r2SCAN meta-GGA predicts that ZrRhGa (P63/mmc) has a Zr 4d orbital occupancy per atom of 3.0, an occupied Zr 4d band center relative to the Fermi level of -2.37 eV, a Rh 4d orbital occupancy per atom of 8.3, an occupied Rh 4d band center relative to the Fermi level of -2.68 eV, a Ga 4s orbital occupancy per atom of 1.1 and an occupied Ga 4s band center relative to the Fermi level of -7.17 eV.
r2SCAN+rVV10 predicts that Cu$_2$HgGeTe$_2$Se$_2$ (Fmm2, no. 42) has a C44 of 28.7 GPa, a C55 of 31.0 GPa and a C66 of 14.5 GPa.
r2SCAN meta-GGA predicts that Ca$_2$IrGa$_3$ (P6$_3$/mmc, no. 194) has an intensity reflection coefficient at 450 nm of 51 %, an intensity reflection coefficient at 550 nm of 50 %, an intensity reflection coefficient at 633 nm of 52 % and an intensity reflection coefficient at 650 nm of 51 %.
r2SCAN meta-GGA predicts that SrPdSnSi2 (I4mm) has a λ at the reflectance dip of 600 nm and a R at the reflectance dip of 49 %.